Task: estimate the rev-vdW-DF2 result for MoO(PhMe) adsorbed on Mo(110).
Answer: shortest bond from adsorbate Mo to surface Mo 2.43 Å, shortest bond from adsorbate C to surface Mo 2.16 Å, shortest bond from adsorbate O to surface Mo 2.10 Å, longest C-C bond length within the adsorbate 1.51 Å, Mo-C bond length within the adsorbate 2.39 Å and Mo-H bond length within the adsorbate 2.02 Å